Calculated properties

crystal	space group	method	ΔEf [eV/atom]
BaN2Ta	P4/nmm	DFT (r2SCAN)	-1.18